{"compound": "Ta₆CN₂", "space_group": "P3̄1m", "method": "r2SCAN meta-GGA", "real part of the dielectric constant at a wavelength of 633 nm": 6.6, "imaginary part of the dielectric function at 633 nm": 23}
{"compound": "In₇GeIrO₈", "space_group": "F4̄3m", "method": "r2SCAN shifted to the HSE06 gap", "zero-frequency electronic refractive index": 2.51, "high-frequency dielectric constant ε_∞": 6.32, "n at 589 nm": 2.68, "direct absorption edge (α = 1 μm⁻¹) [eV]": 1.46, "computed absorption edge offset above E_g [eV]": 0.07, "direct absorption edge (α = 10 μm⁻¹) [eV]": 2.74}
{"compound": "HfZrPtCu", "space_group": "Amm2", "method": "r2SCAN meta-GGA", "magnitude of the Zr quadrupole coupling constant [MHz]": 17.3, "highest pure quadrupole resonance frequency of zirconium [MHz]": 4.97, "V_zz(Cu) [×10²¹ V/m²]": 3.89, "η of the EFG at Cu": 0.47, "magnitude of the Cu quadrupole coupling constant [MHz]": 20.7, "highest pure quadrupole resonance frequency of copper [MHz]": 10.7}
{"compound": "Li₂CaNiF₆", "space_group": "R3", "method": "r2SCAN+U", "total magnetic moment per atom [μ_B/atom]": 0.20}